First-principles data

Compound	Space group	System	Method	Remark	Result
WCo3Al2	P4/mmm	+0.75% biaxial strain in the (001) plane	AM05	-	density of states within about 0.2 eV of the Fermi level 0.485 states/eV per atom; energy relative to the unstrained cell 1.656 meV/atom; mean in-plane stress, positive in tension 3.052 GPa
trigonal Co₂Sn₂Ge	P3̄m1, #164	same cell size and shape as Co₂Al₂Ge	HSE06 hybrid DFT	-	density of states within about 0.2 eV of the Fermi level 0.252 states/eV per atom
hexagonal ordered W₀.₂₅Mo₀.₇₅C	P6̄m2, #187	-	AM05	-	density of states within about 0.2 eV of the Fermi level 0.208 states/eV per atom
W3Mo	P4/mmm	-	vdW-DF	-	density of states within about 0.2 eV of the Fermi level 0.529 states/eV per atom; mean Fermi velocity 5.967 10⁵ m/s
cubic Y₃GaN	Pm3̄m, #221	under uniaxial strain of +0.8% in the [001] direction	HSE06 hybrid DFT	-	density of states within about 0.2 eV of the Fermi level 0.336 states/eV per atom; energy relative to the unstrained cell 0.767 meV/atom; uniaxial stress, positive in tension 1.443 GPa
tetragonal Y₂IrAuC	P4/mmm, #123	-	r2SCAN meta-GGA	-	density of states within about 0.2 eV of the Fermi level 0.286 states/eV per atom; Drude plasma energy (mean over directions) 4.320 eV; Drude plasma energy (in the basal plane) 4.184 eV; Drude plasma energy (along c) 4.580 eV; resistivity times mean free path, ρλ (mean over directions) 18.53 10⁻¹⁶ Ω m²; resistivity times mean free path, ρλ (in the basal plane) 20.41 10⁻¹⁶ Ω m²
orthorhombic NbRu₃Al₂	Cmmm, #65	-	DFT-LDA	-	density of states within about 0.2 eV of the Fermi level 0.364 states/eV per atom
tetragonal Sr₂AgZn	P4/mmm, #123	-	DFT-LDA	-	density of states within about 0.2 eV of the Fermi level 0.836 states/eV per atom
hexagonal FeB₂	P6/mmm, #191	same cell size and shape as MoB₂	GGA-PBEsol	-	density of states within about 0.2 eV of the Fermi level 0.679 states/eV per atom; mean Fermi velocity 3.078 10⁵ m/s; spin polarisation near the Fermi level -2.89 %; largest spin moment on one atom 2.624 μB
ZrSi2-type HfGe₂	-	under uniaxial strain of -2% in the [001] direction	HSE03+SOC	-	density of states within about 0.2 eV of the Fermi level 0.255 states/eV per atom
orthorhombic ScPdAg	Cmcm, #63	[010], [100] shear strain component = +3%	HSE06 hybrid DFT	-	density of states within about 0.2 eV of the Fermi level 0.345 states/eV per atom; energy relative to the unstrained cell 2.710 meV/atom; shear stress 1.678 GPa
hexagonal Ta₄Cu₃	P6/mmm, #191	-	r2SCAN meta-GGA	-	density of states within about 0.2 eV of the Fermi level 0.736 states/eV per atom
SnGe2Si2	Imm2	-	GGA-PBEsol	-	density of states within about 0.2 eV of the Fermi level 0.034 states/eV per atom; shear modulus (Hill average) 44.11 GPa; Young's modulus (Hill average) 109.2 GPa; Poisson's ratio (Hill average) 0.238; Vickers hardness (empirical estimate) 6.661 GPa; longitudinal speed of sound in a polycrystal 5.353 km/s
orthorhombic Ta₂Ni₂Sn	Cmmm, #65	same cell size and shape as Zr₂Ni₂Sn	r2SCAN meta-GGA	-	density of states within about 0.2 eV of the Fermi level 0.965 states/eV per atom
TaNbMo3	R3m	-	OFR2	-	density of states within about 0.2 eV of the Fermi level 0.523 states/eV per atom
cubic RhCuAl₂	Fm3̄m, #225	-	optB88-vdW	-	density of states within about 0.2 eV of the Fermi level 0.354 states/eV per atom; mean Fermi velocity 8.580 10⁵ m/s
orthorhombic W₂CoRh	Pmm2, #25	-	BEEF-vdW	-	density of states within about 0.2 eV of the Fermi level 0.868 states/eV per atom; mean Fermi velocity 4.101 10⁵ m/s
tetragonal Hg₄SSe₂Te	P4/mmm, #123	same cell size and shape as Pb₄SSe₂Te	DFT-LDA	-	density of states within about 0.2 eV of the Fermi level 0.750 states/eV per atom
tetragonal MgCoO₂	P4/mmm, #123	-	BLYP	not the ground state	density of states within about 0.2 eV of the Fermi level 0.972 states/eV per atom; mean Fermi velocity 1.643 10⁵ m/s; spin polarisation near the Fermi level -64.33 %; largest spin moment on one atom 2.023 μB
hexagonal TiNbAlC	P6₃mc, #186	-	TPSS	-	density of states within about 0.2 eV of the Fermi level 0.345 states/eV per atom
tetragonal LiCu₂BiS₄	I4̄2m, #121	-0.75% biaxial strain parallel to (001)	DFT-LDA	-	density of states within about 0.2 eV of the Fermi level 0.458 states/eV per atom
trigonal TaWSe₃Te	P3m1, #156	-	r2SCAN+D3(BJ)+SOC	-	density of states within about 0.2 eV of the Fermi level 0.421 states/eV per atom
tetragonal BaAl₂AgSi	I4mm, #107	-	HSE06 hybrid DFT	-	density of states within about 0.2 eV of the Fermi level 0.263 states/eV per atom
HfV3Si2C2	P3m1	-	GGA-PBEsol	-	density of states within about 0.2 eV of the Fermi level 0.531 states/eV per atom; shear modulus (Hill average) 113.0 GPa; Young's modulus (Hill average) 286.1 GPa; elastic constant C11 299.1 GPa; elastic constant C12 135.5 GPa; elastic constant C13 159.4 GPa
Cu3Ni	I4/mmm	-	DFT-LDA	-	density of states within about 0.2 eV of the Fermi level 0.432 states/eV per atom; mean Fermi velocity 5.742 10⁵ m/s
trigonal Hf₃S₂Se₃Te	P3m1, #156	-0.8% biaxial strain parallel to (0001)	rVV10	-	density of states within about 0.2 eV of the Fermi level 0.203 states/eV per atom; energy relative to the unstrained cell 1.219 meV/atom; mean in-plane stress, positive in tension -0.901 GPa
monoclinic Cu₂Tl₂STe₃	C2, #5	-	GGA-PBEsol	-	density of states within about 0.2 eV of the Fermi level 0.127 states/eV per atom
tetragonal SrRhGeSi₂	I4mm, #107	-	r2SCAN meta-GGA	-	density of states within about 0.2 eV of the Fermi level 0.361 states/eV per atom; Drude plasma energy (mean over directions) 4.144 eV; Drude plasma energy (in the basal plane) 4.022 eV; Drude plasma energy (along c) 4.377 eV; resistivity times mean free path, ρλ (mean over directions) 17.90 10⁻¹⁶ Ω m²; resistivity times mean free path, ρλ (in the basal plane) 18.45 10⁻¹⁶ Ω m²
MgIrCu2	P4/mmm	-	GGA-PBEsol	-	density of states within about 0.2 eV of the Fermi level 0.530 states/eV per atom; mean Fermi velocity 5.100 10⁵ m/s; shear modulus (Hill average) 65.25 GPa; Young's modulus (Hill average) 172.8 GPa; elastic constant C11 214.7 GPa; elastic constant C12 123.4 GPa
orthorhombic CuSi	Immm, #71	under 7.5 GPa pressure	HSE06 hybrid DFT	-	density of states within about 0.2 eV of the Fermi level 0.189 states/eV per atom
tetragonal Ag₂CuZn	P4mm, #99	-	GGA-PBEsol	-	density of states within about 0.2 eV of the Fermi level 0.273 states/eV per atom; mean Fermi velocity 11.38 10⁵ m/s; shear modulus (Hill average) 33.26 GPa; Young's modulus (Hill average) 91.73 GPa; elastic constant C11 159.2 GPa; elastic constant C12 100.7 GPa
tetragonal Mg₂LaZn₂	I4/mmm, #139	-3% biaxial strain parallel to (110)	HSE06 hybrid DFT	-	density of states within about 0.2 eV of the Fermi level 0.666 states/eV per atom; mean in-plane stress, positive in tension -3.460 GPa